Computed values

YCuTeS (Cm) was studied in GGA-PBEsol (remark: doubtful), where its effective mass of electrons equals 0.55 m_0. Mg4Al (Immm) was studied in SevenNet-l3i5 (machine-learned potential), where its formation energy per atom equals 0.01 eV/atom. Within HISS, AgCuIn$_{2}$S$_{4}$ (I$\bar{4}$2m, #121) is found to have a theoretical bandgap of 1.73 eV. Within PET-OMAD-S (machine-learned potential), CaAl2Cu4 (I4/mmm) is found to have a formation energy per atom of -0.24 eV/atom. Within AM05, Hf$_{4}$AlB$_{2}$Te (P$\bar{6}$m2, #187) (using the Hf$_{4}$AlC$_{2}$Te cell parameters) is found to have an electronic DOS in a window of about ±0.2 eV centered on the Fermi energy of 0.556 states/eV per atom. Within rSCAN, D019 TiAl$_{3}$ is found to have an electronic DOS in a window of about ±0.2 eV centered on the Fermi energy of 0.557 states/eV per atom. Within r2SCAN+D3(BJ), GaNbO$_{4}$ (F$\bar{4}$3m, #216) is found to have a static ε$_{r}$ of 4.1. Within r²SCAN, InGaPSb (Pmm2) (remark: without LO-TO splitting) is found to have a maximum zone-center phonon frequency (no LO-TO splitting) of 318 cm^-1.